Calculated properties

At the HISS level, a single oxygen vacancy flanked by 2 N that substitute for 2 O, near the interface of amorphous Al2O3 on amorphous InGaZnO4 (0.2 Å into the a-InGaZnO4 from interface 1) (remark: one site in one model; shallow levels aren't counted; involves a charge at which two N have bonded as N2 or its anion; the defect moves or rebonds away from this site; includes a wider rearrangement of the stack; its depth differs with its charge) shows a stable charge state at the a-InGaZnO4 VBM of 6 e.

According to LAK on r²SCAN geometries, an O atom (bonded to 1 In and 2 Ga at 1.79 to 2.08 Å) in amorphous In-Ga oxide (In:Ga = 1:2) (defect-free, quenched sample 7) (remark: such values missed their lab check; a learned potential made the glass) has a ¹⁷O C_Q of 5.00 MHz.

According to PBEsol (partly with r²SCAN force constants) + T-matrix and Boltzmann transport, a substitutional tantalum impurity at the aluminum site in AlSb (aluminum antimonide) (defect conc. 1E20/cm³, zero charge, 2 unpaired e⁻) (remark: the same calculation in r2SCAN missed its lab check; leaves out scattering by the defect's spin or reorientation) has a phonon thermal conductivity at 200 K of 23.7 W/mK, a phonon thermal conductivity at 400 K of 13.8 W/mK and a phonon thermal conductivity at 600 K of 9.81 W/mK.

According to harmonic transition-state theory on rev-vdW-DF2, bond scission in SiBr3* yielding SiBr2* + Br* on Si-terminated HfSi(210) (axes chosen so that b < c < a) (remark: this method missed its lab check on barriers) has a base-10 logarithm of the forward reaction rate constant in s⁻¹ at 200 °C of 12.0, a base-10 logarithm of the forward reaction rate constant in s⁻¹ at 300 °C of 12.1, a base-10 logarithm of the forward reaction rate constant in s⁻¹ at 400 °C of 12.2 and a 300 °C reverse rate constant per site at unit coverages, log10(k/s⁻¹) of 8.0.

At the HSE06 level, a substitutional magnesium impurity at the aluminum site in ordered Ga0.75Al0.25P (#215) (chemically ordered alloy) (remark: not checked against measurements) shows a q_max (stable charge states) of 0.00 e and a minimum stable charge q_min of -1 e.

According to BEEF-vdW on rescaled rev-vdW-DF2 geometries, subsurface interstitial Cl under the Co/Si-terminated CoSi(100) surface (1.3 Cl atoms/nm², most stable site 2.15 to 4.3 Å deep) (remark: the same calculation in rev-vdW-DF2 missed its lab check on pure metals; the clean slab may be magnetic; metastable, as a structure with a displaced host atom lies over 1 eV lower) has a ΔE_abs = E(host + Cl) + ½ E(H2, gas) − E(host) − E(HCl, gas) of 8.75 eV.

According to CCSD(T) with measured sublimation enthalpies, the reaction 2 WOCl4(g) + B2H6(g) → W(s) + WO2Cl2(g) + 2 BCl3(g) + 3 H2(g) has a reaction enthalpy ΔH at T = 298 K of -2.13 eV.

According to r²SCAN+rVV10, the band of the scissor of GeH2 bonded to two Ge (mixed with the scissor of GeH2 bonded to Ge; one mode per cell) at the reacting site after the step Ge2H6(g) → Ge2H5* + H* (at neighbouring atoms of two dimers in one row (bare Si and bare Ge)) on pristine Si(001)(2×1) (in-plane cell area of 2.4 nm²) (remark: the product may have lower forms) has a contribution of the assigned motion to the band of 69 %.

At the r²SCAN+rVV10 level, the ligand transfer O* + POCl3 → O-POCl2* + Cl*, which hands Cl to a top Zn atom (originally bonded to 3 O) on pristine wurtzite ZnO(10-10) (surface area of 1.34 nm² per cell) (remark: not checked against measurements) shows a pre-reaction adsorption energy, negative for a bound state of -1.09 eV and a reaction energy from the separated reactants to the product of -3.49 eV.

According to HSE06, a complex of a substitutional sulfur impurity at the oxygen site and a vacancy on the silicon sublattice in quartz (silica) (#154) (charge +1, spin 1/2, about C1 symmetry, nucleus: Si with 4 O at 1.58 to 1.82 Å, part of the defect, 5.61 Å from the atom with the most spin) (remark: this charge is never the stable one) has an atomic spin population (Voronoi partitioning) of 0.000 electrons.

According to PBEsol, the band of the Al-O stretch of OH bonded to Al (one mode per cell) at the reacting site after the step O-H* + HfCl4 → O-HfCl3* + HCl on amorphous Al2O3 with 7.2 OH/nm² (in-plane cell area of 1.1 nm²) (remark: not checked against measurements; one small patch, and a learned potential made the glass; other bonds also changed, which the equation doesn't show; the product may have lower forms; rough, from few k-points) has a per-cell infrared absorption intensity summed over x and y in the surface plane of 56 km/mol.

At the rev-vdW-DF2 level, an ordered monolayer of the carboxylic acid C13H26O2 (R-COOH → RCOO* + ½ H2, R = dodecyl) on bare Pt(111) (4.28 molecules per nm², 2 per cell) shows a N_gauche in the tails of 0 per cell, an average number of bonds anchoring the adsorbate to the surface of 2 per molecule and an average length of the bonds between the molecule's oxygen and surface platinum of 2.12 Å.

At the r²SCAN+rVV10//rev-vdW-DF2 level, CH2N surface species on a NiAl(100) slab with aluminum termination (remark: the same calculation in rev-vdW-DF2 missed its lab check) shows a reaction energy to form it from the gases CH4, NH3 and H2 of 0.66 eV.

According to r²SCAN on r²SCAN+rVV10 geometries, a C atom (bonded to H and 2 C; one of 4 alike) of intact adsorbed benzotriazole on bare CoSi2(111), ending in a Si-Co-Si trilayer (coverage 0.91 per nm²) has a Bader atomic charge q(C) in the electronic ground state of -0.03 e, a C Bader charge (core-hole state, incl. hole charge) of -1.23 e, an adsorbate Bader electron gain in the core-hole state (overstates charge transfer) of 0.89 and a peak-to-peak variation of the initial-state carbon 1s shift among like atoms of 0.28 eV.

At the HSE06 on r²SCAN geometries level, an In atom (with a share of the trapped electrons; neighbours O at 2.15, 2.17, 2.18, 2.22 and 2.29 Å; nearest metal In at 2.94 Å; 1.89 Å from the defect) at an O vacancy with one H 2.5 Å away (charge -1; as H on metal; the missing O was bonded to 2 In and 2 Zn; the metals nearest to the vacant site are In at 1.6 Å, In at 1.9 Å, In at 2.5 Å, Zn at 2.5 Å and Zn at 2.8 Å) in amorphous oxide with a metal composition of In:Ga:Zn = 5:1:6 (remark: such values missed their lab check, which had only other elements; a learned potential made the glass; it may ionize in a larger cell; metals trap two of the electrons, and in HSE06 such forms are almost never as stable as charge +1; includes a lasting rearrangement of the glass) shows a ¹¹⁵In quadrupole coupling C_Q (eQV_zz/h) of 94 MHz and a ηQ of 0.66.

According to rev-vdW-DF2, RuF5 on O-precovered Ru(0001) (9.8 O/nm²) (in-plane cell area 1.02 nm²) (remark: this method missed its lab check on clean surfaces) has an Ead (negative = bound) of -2.13 eV.

According to optB86b-vdW on r²SCAN geometries, palladium diffusion via vacancies in RuSi (ruthenium monosilicide) (#221) (Ru-site species + V_Ru pair, chemical-potential range cut off by elemental precipitation or spontaneous vacancies, stability against other compounds not imposed) (remark: the same calculation in r2SCAN missed its lab check; may not be converged with the cell's size; an upper bound; diffusion in real samples may be far faster) has a Ru-rich activation energy for diffusion via equilibrium vacancies of 4.65 eV and a Si-rich activation energy for diffusion via equilibrium vacancies of 4.05 eV.

At the r²SCAN with HSE06 band edges level, interstitial Cu in MgZnO2 (Pmc21) (an ordered alloy) (remark: a lower state may be missing; an unsure finite-size correction; such peaks were too low in GaN) shows a PL peak position for radiative electron capture by the +2 charge state of 1.50 eV.

According to RPBE ΔSCF on r²SCAN+rVV10 geometries, a surface Rh atom (bonded to 9 Rh, and to 2 C of the adsorbate; 0.2 Å above the adsorbate-free surface's top heavy atom; one of 2 alike) beside intact adsorbed CoCp2 on adsorbate-free Rh(111) (at a coverage of 1.01/nm²) (remark: its lab check passed, but had no case like this; partly dissociated, with a bond stretched by over 18%; includes a rearrangement of the slab) has a Rh 3d5/2 core-level binding energy (CLBE, Fermi-level reference, aligned to one measured peak) of 307.18 eV and a XPS chemical shift of Rh 3d5/2 from the substrate component of -0.04 eV.

According to optB88-vdW on rev-vdW-DF2 geometries, an ordered monolayer of the thiol C4H10S (R-SH → RS* + ½ H2, R = butyl) on bare Al(111) substrate (molecules packed at 4.84 per nm², 1 to a cell) (remark: not checked against measurements; a thicker slab binds a little more weakly) has an energy of reaction per attached molecule starting from the unfunctionalised substrate and the gas (negative if downhill) of -1.57 eV.

According to RPBE on r²SCAN geometries, rhodium diffusion via vacancies in IrO2 (iridium oxide) (#136) (substituting for Ir, as a complex with a vacant Ir site) (remark: not checked against measurements) has an impurity–vacancy binding energy (positive if attractive) of 0.01 eV.

At the PBEsol with a finer k-mesh on r²SCAN+rVV10 geometries level, a shorted capacitor of polar (Pca21) Hf0.5Zr0.5O2 (001) between Ti-ended TiN(111) electrodes (8 cation planes thick, ordered alloy, rock-salt TiN strained to fit the film, single domain, polarization counted from cubic fluorite, with Sn in place of all the outermost cations at its top interface) (remark: not checked against measurements; an interface reacted) shows an excess energy of the P↑ state over the P↓ state of -1.02 J/m2.

At the PBEsol level, Li on Zn's site next to a vacancy of Zn in zinc-blende ZnS (F-43m) (in the lowest form on its migration path) (remark: the pair may not be bound; not checked against measurements) shows a lowest principal elastic dipole moment at charge -3 and EF = Ev (positive sign: defect expands the lattice) of -5.0 eV, a middle eigenvalue of the elastic dipole tensor, charge state -3, EF at the valence band maximum (positive for lattice expansion) of -4.6 eV and a maximum eigenvalue of the elastic dipole tensor Pij for q = -3 and EF = E_VBM (positive = expansive) of -4.5 eV.

According to RPBE//rev-vdW-DF2, cleavage of Si2H6* to 2 SiH3* on Ni/Si-terminated NiSi(111) at 2.6 PF3 nm⁻² precoverage (in-plane cell area 1.16 nm²) (remark: the surface itself rearranges; the layer rearranges into a higher form than its reference, and a lower one may exist; it binds differently on the clean surface) has a transition-state energy relative to that on the clean surface, both referenced to the gas phase of 0.52 eV.